HSE06 hybrid DFT predicts that a neutral phosphorus-site vacancy (VP) (site 1 of 6) in In3Al4P6As [Cm] (42-atom supercell) has a calculated largest eigenvalue gap in the neighborhood of the Fermi level of 1.503 eV and a calculated energy gap between occupied and unoccupied states of 0.000 eV.
SOGGA gives Ga2Al5As7 [Cm] a calculated largest eigenvalue gap in the neighborhood of the Fermi level of 1.250 eV and a calculated energy gap between occupied and unoccupied states of 1.250 eV.
optB88-vdW gives the (100) facet of ordered Hg0.6Zn0.4Te [Imm2] (t_film = 6.7 Å) a calculated E_gap of 1.25 eV.
r2SCAN+rVV10 gives the (110) facet of Hf2TaNi [P4/mmm] (t_film = 11.0 Å) an E_vac − EF of 4.29 eV.
DFT-LDA predicts that a neutral magnesium-site vacancy (VMg) in MgGa5 [R32] (24-atom supercell) has an electronic DOS in a window of about ±0.4 eV centered on the Fermi energy of 0.372 states/eV per atom.
PET-OMat-S (machine-learned potential) predicts that RhAl3 [Pnma] has an arithmetic mean of the Voigt and Reuss shear moduli of 45.69 GPa, an E_Hill of 122.1 GPa, a maximum phonon frequency at Γ (simulation cell) of 410.8 cm-1, a ν (Hill average) of 0.336, a longitudinal wave velocity of the polycrystalline aggregate of 6.228 km s⁻¹ and a transverse elastic wave velocity in the polycrystal of 3.097 km s⁻¹.
SOGGA predicts that Sr2Pt3AgAl4 [P-4m2] has an electronic DOS in a window of about ±0.4 eV centered on the Fermi energy of 0.546 states/eV per atom.
HSE06 hybrid DFT predicts that InNiSb [F-43m] has an electronic DOS in a window of about ±0.2 eV centered on the Fermi energy of 0.280 states/eV per atom and an average band velocity magnitude at EF of 8.915 10⁵ m/s.
DFT (PBEsol) gives the (11-20) facet of La2NiTiO6 [R-3] (t_film = 11.1 Å) (remark: not the ground state) an ionization energy of 4.79 eV.
r2SCAN meta-GGA gives a neutral magnesium-site vacancy (VMg) in MgZn2O3 [P-3m1] (24-atom supercell, elemental reference states) an E_f of 7.66 eV.
r2SCAN meta-GGA predicts that a neutral aluminum-site vacancy (VAl) (site 1 of 2) in HfZr2Rh2NiAl3 [Cm] (27-atom supercell) has a mean outward relaxation of the nearest neighbours around the defect of -0.017 angstrom and a greatest distance moved by any host atom of 0.259 angstrom.
r2SCAN meta-GGA predicts that the (100) facet of CuGe2As3 [Imm2] (t_film = 5.9 Å) has an E_vac − EF of 5.07 eV.
r2SCAN meta-GGA predicts that a neutral Ta-on-Hf antisite (next to 2 Se and 4 Te) in Hf2TaSe3Te3 [Cm] (27-atom cell, from the pure elements) (remark: doubtful: it includes the strain energy of another functional's geometry) has an E_f of 1.88 eV.
DFT-LDA gives a (10-10) film of Ta2Co3Sn (about 13 Å thick (on the ordered crystal's own axes), with Ni for the outermost Co) an E_vac − EF of 4.25 eV.
SCAN+rVV10 predicts that In3Ga2AlGeSb5 [Fmm2] (mid pair) (remark: doubtful: it includes the strain energy of another functional's geometry) has a binding energy Eb of the defect pair (negative for attraction) of -0.004 eV.
HSE06 hybrid DFT predicts that the (100) facet of SrMoNiP2 [I-4m2] (t_film = 3.9 Å) has an ionization energy of 4.26 eV.